First-principles data

At the PBEsol on HSE06 geometries level, a complex of an Y substitutional on Hf and a missing O atom (Y_Hf–v_O) in ferroelectric orthorhombic hafnium oxide (+2 charge state, spin-1/2, at the O site with 3 Hf neighbors at an average distance of 2.10 Å, near-C1 symmetry) (remark: the electron may be partly the host's own) shows a N↑ − N↓ summed over all Hf atoms of -0.02 electrons, a N↑ − N↓ summed over all O atoms of 1.02 electrons and a N↑ − N↓ summed over all Y atoms of 0.00 electrons.
At the HSE06 hybrid DFT level, a complex of a La substitutional on Zr and a W substitutional on Hf (La_Zr–W_Hf) in HfZrO4 (HZO) [Pc] (polar orthorhombic structure, Hf and Zr in alternate (001) atomic planes, charge -3, spin quantum number 1, close to C1 point symmetry) shows a N↑ − N↓ summed over all Hf atoms of 0.06 electrons, a N↑ − N↓ summed over all La atoms of 0.01 electrons, a N↑ − N↓ summed over all O atoms of 0.43 electrons, a N↑ − N↓ summed over all W atoms of 1.54 electrons and a N↑ − N↓ summed over all Zr atoms of -0.04 electrons.
At the r2SCAN on HSE06 geometries level, a Hf substitutional on Mg (Hf_Mg) in MgO (magnesium oxide) (charge +1, spin 1/2, about D4h symmetry) shows a N↑ − N↓ summed over all Hf atoms of 0.64 electrons, a N↑ − N↓ summed over all Mg atoms of 0.06 electrons and a N↑ − N↓ summed over all O atoms of 0.30 electrons.
At the PBEsol on HSE06 geometries level, a complex of a Hf substitutional on Si and antisite Si on the N sublattice (Hf_Si–Si_N) in β-silicon nitride (0 charge state, spin-1/2, at the N site with 3 Si neighbors at an average distance of 1.74 Å, near-C1 symmetry) shows a N↑ − N↓ summed over all Hf atoms of 0.18 electrons, a N↑ − N↓ summed over all N atoms of 0.26 electrons and a N↑ − N↓ summed over all Si atoms of 0.55 electrons.
At the r2SCAN on HSE06 geometries level, a complex of a La substitutional on Hf and a Ti substitutional on Hf (La_Hf–Ti_Hf) in hafnon (hafnium silicate) (+1 charge state, S = 1, near-C1 symmetry) shows a N↑ − N↓ summed over all Hf atoms of -0.04 electrons, a N↑ − N↓ summed over all La atoms of 0.01 electrons, a N↑ − N↓ summed over all O atoms of 2.06 electrons, a N↑ − N↓ summed over all Si atoms of -0.03 electrons and a N↑ − N↓ summed over all Ti atoms of -0.01 electrons.
At the DD-PBE0 on HSE06 geometries level, Hf on La's site next to interstitial O in hexagonal La2O3 [P-3m1] (charge +2, spin 1/2, about C1 symmetry) shows a N↑ − N↓ summed over all Hf atoms of -0.01 electrons, a N↑ − N↓ summed over all La atoms of -0.01 electrons and a N↑ − N↓ summed over all O atoms of 1.02 electrons.